Compound  System  Theory  Remark  Result
polar orthorhombic (Pca21) HfO2 with Mg on 3.12% of the cation sites and compensating vacancies on 1.56% of the O sites  (001) film at -1% biaxial strain, one quasi-random Hf31MgO63 cell, lowest unconstrained path found for polarization reversal in 32 formula units  DFT-LDA  not checked against measurements; the path passes a structure below both polar states  polarisation switching barrier 32.7 meV per formula unit
polar orthorhombic (Pca21) HfO2 with Dy on 6.25% of the cation sites and compensating vacancies on 1.56% of the O sites  stress-free, one quasi-random Hf30Dy2O63 cell, uniform polarization reversal through the tetragonal structure  r²SCAN  not checked against measurements; the tetragonal structure is distorted  polarisation switching barrier 66.9 meV per formula unit; energy of the polarization-reversed state with respect to the starting state, for a fixed dopant arrangement 19.0 meV per formula unit; spontaneous polarisation along c, taken as half the switched charge 47.5 μC/cm2
Mg-substituted wurtzite ZnO (33.3% cation-site substitution)  (0001) film, equibiaxial strain -1%, one SQS realization (Zn32Mg16O48), lowest unconstrained path found for polarization switching in 48 f.u.  HSE06 on r2SCAN+rVV10 geometries  not checked against measurements  polarisation switching barrier 54.8 meV per formula unit
polar orthorhombic (Pca21) HfO2 with Sr on 3.12% of the cation sites and compensating vacancies on 1.56% of the O sites  (111) film at +2% biaxial strain, one quasi-random Hf31SrO63 cell, uniform polarization reversal with oxygen crossing the cation planes, through Pbcm  GGA-PBEsol  not checked against measurements  polarisation switching barrier 165.5 meV per formula unit; energy of the polarization-reversed state with respect to the starting state, for a fixed dopant arrangement -0.9 meV per formula unit; spontaneous polarisation along c, taken as half the switched charge 69.4 μC/cm2
polar orthorhombic (Pca21) Hf0.5Zr0.5O2 with Ti on 6.25% of the cation sites  stress-free, one quasi-random Hf15Zr15Ti2O64 cell, uniform polarization reversal with the polar and spacer layers swapping roles  HSE06 on r2SCAN+rVV10 geometries  not checked against measurements; may be too low, as this method's own top may lie elsewhere; another path to the same state is lower  polarisation switching barrier 27.0 meV per formula unit
Pca2₁ ZrO2 with 6.25% Ge on the cation sites  (111) layer under equibiaxial strain of +2%, one Zr30Ge2O64 special quasi-random cell, domain-wall-free switching through Pbcm with oxygen displaced across the cation layers  HSE06 on r2SCAN+rVV10 geometries  not checked against measurements; the polar phase is strongly distorted  polarisation switching barrier 221.2 meV per formula unit
wurtzite AlN with La on 8.33% of the cation sites, with the dopants confined to every second basal plane  stress-free, Al44La4N48 cell, lowest unconstrained path found for polarization reversal in 48 formula units  r²SCAN  not checked against measurements  polarisation switching barrier 70.8 meV per formula unit
polar orthorhombic (Pca21) ZrO2 with Y on 6.25% of the cation sites and compensating vacancies on 1.56% of the O sites, with the dopants filling adjacent cation planes in turn, normal to the polar phase's c axis  stress-free, Zr30Y2O63 cell, uniform polarization reversal through the tetragonal structure  r2SCAN+rVV10  not checked against measurements  polarisation switching barrier 20.6 meV per formula unit; energy of the polarization-reversed state with respect to the starting state, for a fixed dopant arrangement 7.2 meV per formula unit